Simulation summary

Compound  Space group  Method  Result
CaRuO4  No. 88  r²SCAN+rVV10  mean electron mass 1.96 electron masses
CuSnSb2  No. 65  LDA  energy of formation 0.17 eV per atom